Compound & Symmetry & Case & Functional & Theoretical electronic band gap [eV] \\
\hline
dibarium silicide & Fm-3m, #225 & (001) in-plane biaxial strain of -0.75% & PBE & 0.0 \\